At the r2SCAN with spin–orbit coupling level, mitrofanovite Pt3Te4 (r2SCAN structure) (remark: without dispersion, so weakly bound layers or chains may lie too far apart) shows a Fermi velocity averaged over the Fermi surface of 6.74 ×10⁵ m/s.
At the r2SCAN level, the inclusion of four hexagonally stacked layers on (111) in BN [F-43m] (both faces together, repeated every 52 Å) (remark: not checked against measurements; a shift away from the gap comes only from the repetition) shows a calculated BGN of 0.051 eV, a valence-band offset relative to the perfect crystal (positive when the edge is higher) of 0.084 eV and a conduction band minimum relative to that of the pristine bulk of 0.033 eV.
According to r2SCAN, a hydroxyl's H at an O vacancy holding two H (charge +2) in amorphous InGaZnO4 of low density (5.53 g/cm³) (remark: such values missed their lab check, which had only other elements; a learned potential made the glass; some sites include a lasting rearrangement of the glass) has a mean abs(C_Q) for ²H over 8 sites of 0.241 MHz, a lower end of the range of ²H C_Q magnitudes at 8 sites of 0.182 MHz, a highest absolute value of C_Q(²H) across 8 sites of 0.287 MHz and a standard deviation (1σ) of the magnitude of the ²H quadrupolar coupling constant C_Q over 8 sites of 0.040 MHz.
At the PBEsol + transition-state theory with r2SCAN vibrations level, Ti5Si3 [P63/mcm] (stoichiometric crystal) (remark: the same calculation in r2SCAN missed its lab check on diffusion in compounds; a lower path may exist) shows a local Arrhenius slope −k_B ∂ln D/∂(1/T) at 300 °C for net-transport, non-tracer D of Si within the basal plane of 6.05 eV, a common logarithm of the basal-plane net-transport diffusivity (not the tracer value) of silicon in cm²/s at 100 °C of -79.4, a common logarithm of the basal-plane net-transport diffusivity (not the tracer value) of silicon in cm²/s at 300 °C of -50.9 and a common logarithm of the basal-plane net-transport diffusivity (not the tracer value) of silicon in cm²/s at 400 °C of -43.0.